DFT results

* In-Ga-Zn oxide (amorphous, 4:2:3 metal atomic ratio), O atom (bonded to 4 Zn; 3.61 Å from the defect) at an O vacancy (charge 0; the missing O was bonded to 1 In, 1 Ga and 2 Zn; nearest metals Ga at 1.7 Å, Zn at 1.9 Å, Zn at 2.0 Å, In at 2.9 Å and Ga at 3.2 Å): DFT-r2SCAN (remark: not checked against measurements; a learned potential made the glass; with the core hole its sign may differ) O 1s BE shift (initial state only) vs. mean O BE of the defect-free film 0.12 eV, initial-state O 1s core-level binding energy shift relative to the same atom in the defect-free structure -0.04 eV
* single F-for-O substitution in a low-density model of amorphous InGaZnO₄ at 5.53 g/cm³, O site originally coordinated by Ga (1.91 Å) and three Zn (2.01, 2.03, 2.19 Å), EF at the CBM, referenced to ½F₂ and ½O₂: DFT-r2SCAN (remark: a learned potential made the glass; not checked against measurements; one site in one model; in a larger cell the conduction band may take its electrons) energy of formation for charge state -1 0.03 eV
* TiO₂/ZrO₂ superlattice (rutile phase, (110) stacking), 3 and 1 cation planes in turn, stress-free, space group P1, the ideal rutile cell's axes a ≤ b: DFT (LDA) (remark: not checked against measurements; the rutile cell can't hold a distortion that may lower it; functionals give different space groups; undoped rutile TiO2 comes out much too soft) average Ti polar off-centering along a 0.022 Å, avg. Ti polar shift ∥ b 0.022 Å, average polar displacement of Ti along c 0.024 Å
* bare Ru(0001) surface, band of the torsion of CH3 bonded to N (mixed with the skeletal bend at N bonded to two C, Hf and Ru; rock of CH3 bonded to N; the higher in wavenumber of 2 such; one mode per cell) at the reacting site after the step Hf(NMe2)4 → Hf(NMe2)3* + NMe2*, in-plane cell area of 1.0 nm²: DFT-PBEsol (remark: such values missed their lab check in r2SCAN+rVV10; the product may have lower forms) harmonic normal-mode frequency 435 1/cm